DFT results

Crystal; Symmetry; Case; Functional; Result
MoRu7Co2; Cm; neutral Co vacancy (site 1 of 2), 30-atom cell; HISS; DOS within ~0.4 eV of E_F 0.689 states/eV per atom
Pd₂Au₅Ag; Pbam; copper atom occupying a silver lattice site, 1 in 4; PET-OMat-S (machine-learned potential); substitutional energy 0.09 eV
Ba₇F₁₂Cl₂; P6̄; bromine atom occupying a chlorine lattice site (18-fold site), 1 in 4; DFT-HSE06; "theoretical widest band gap in the vicinity of the Fermi level 7.264 eV; theoretical ε(lowest unoccupied) − ε(highest occupied) 7.264 eV"
BaSr₄La; Amm2; -; DFT-r2SCAN; atomic volume 53.4 Å³/atom